Calculated properties

Crystal; Case; Theory; Remark; Result
hydroxylated m-HfO2(-111) with 2.3 terminal and 2.3 bridging OH groups per nm²; "band of the Hf-O stretch of O bonded to two Hf (mixed with the skeletal bend at Hf bonded to two Cl and two O; one mode per cell) at the reacting site after the step O-H* + O-HfCl3* → (O)2HfCl2* + HCl (earlier: HfCl4 binds at O-H and loses Cl as HCl), A_cell = 1.3 nm²"; r2SCAN+rVV10; "not checked against measurements; the product may have lower forms; less sure, as it couples to atoms that were held"; infrared band strength per cell for out-of-plane polarisation 21 km/mol
α-cristobalite SiO2(101) surface with 4.9 single silanol groups per nm²; "band of the antisymmetric Hf-Cl stretch of Cl bonded to Hf (the lower in wavenumber of 2 such; one mode per cell) at the reacting site after the step Hf-O-H* + HfCl4 → Hf-O-HfCl3* + HCl (earlier: HfCl4 binds at O-H and loses Cl as HCl, then H2O replaces the grafted group's Cl with OH, releasing HCl (three times)), A_cell = 1.6 nm²"; DFT-PBEsol; "not checked against measurements; the product may have lower forms; less sure, as it couples to atoms that were held; rough, from few k-points"; total in-plane IR intensity per cell (both components added) 46 km/mol